First-principles data

compound, case, method, remark, result
amorphous In-Ga oxide (In:Ga = 2:1), "In atom (bonded to 6 O at 2.09 to 2.27 Å), defect-free, quenched sample 5", DFT (r2SCAN), "such values missed their lab check, which had only other elements; a learned potential made the glass", indium-115 quadrupolar coupling C_Q -83 MHz; asymmetry η_Q of the quadrupole coupling tensor 0.77
amorphous indium zinc oxide with an atomic In:Zn ratio of 2:1, "In atom (bonded to 5 O; 3.51 Å from the defect) at interstitial H (charge +1; as a hydroxyl; nearest metals In at 2.7 Å, In at 2.8 Å, Zn at 2.8 Å, In at 2.9 Å and In at 3.1 Å)", HSE06 on r2SCAN geometries, "such values missed their lab check, which had only other elements; a learned potential made the glass", indium-115 quadrupolar coupling C_Q -128 MHz
amorphous InGaZnO_x (In/Ga/Zn molar ratio 3/2/1), "In atom (bonded to 6 O; 2.74 Å from the defect) at interstitial H (charge -1; as a hydroxyl; nearest metals Ga at 2.4 Å, Ga at 2.5 Å, Zn at 2.5 Å, In at 2.7 Å and In at 2.7 Å)", LAK on r2SCAN geometries, "such values missed their lab check, which had only other elements; a learned potential made the glass; it may ionize in a larger cell; metals trap two of the electrons, and in HSE06 such forms are almost never as stable as charge +1", indium-115 quadrupolar coupling C_Q 154 MHz
amorphous indium gallium oxide with an atomic In:Ga ratio of 3:1, "In atom (neighbours O at 2.09, 2.09, 2.18, 2.26, 2.28 and 2.32 Å; nearest metal Ga at 3.03 Å; 2.67 Å from the defect) at an O vacancy (charge +2; the missing O was bonded to 2 In and 2 Ga; nearest metals Ga at 2.0 Å, Ga at 2.1 Å, In at 2.6 Å, In at 2.7 Å and In at 3.6 Å)", HSE06 on r2SCAN geometries, "such values missed their lab check, which had only other elements; a learned potential made the glass", indium-115 quadrupolar coupling C_Q -262 MHz; asymmetry η_Q of the quadrupole coupling tensor 0.56
amorphous indium zinc oxide with an atomic In:Zn ratio of 5:1, "In atom (bonded to 5 O and 1 H; to 5 O without the defect; 2.26 Å from the defect) at interstitial H (charge -1; as H on metal; nearest metals Zn at 1.7 Å, In at 1.9 Å, In at 2.3 Å, In at 3.1 Å and In at 3.4 Å)", LAK on r2SCAN geometries, "such values missed their lab check, which had only other elements; a learned potential made the glass; usually not the lowest form at this charge", indium-115 quadrupolar coupling C_Q 190 MHz